Simulation summary

| Compound | Symmetry | Theory | Result |
|---|---|---|---|
| AmTl$_{9}$Po$_{6}$ | No. 87 | r2SCAN+rVV10 | ⟨V$_{Bader}$⟩(Am) 24.5 Å^3; ⟨V$_{Bader}$⟩(Tl) 30.1 Å^3; ⟨V$_{Bader}$⟩(Po) 41.2 Å^3 |
| CuMg$_{2}$GaSe$_{4}$ | No. 121 | r2SCAN | ⟨V$_{Bader}$⟩(Cu) 16.2 Å^3; ⟨V$_{Bader}$⟩(Mg) 6.8 Å^3; ⟨V$_{Bader}$⟩(Ga) 14.8 Å^3; ⟨V$_{Bader}$⟩(Se) 36.9 Å^3 |
| FeRh$_{2}$Cu | No. 123 | r2SCAN | ⟨V$_{Bader}$⟩(Fe) 9.9 Å^3; ⟨V$_{Bader}$⟩(Rh) 15.8 Å^3; ⟨V$_{Bader}$⟩(Cu) 10.7 Å^3 |
| Nb$_{6}$MnRu | No. 139 | r2SCAN | ⟨V$_{Bader}$⟩(Nb) 16.6 Å^3; ⟨V$_{Bader}$⟩(Mn) 14.5 Å^3; ⟨V$_{Bader}$⟩(Ru) 20.7 Å^3 |